trigonal TiB4O2N4 [P3, #143]
functional: DFT (r2SCAN)
net spin moment: 0.00 Bohr magnetons per atom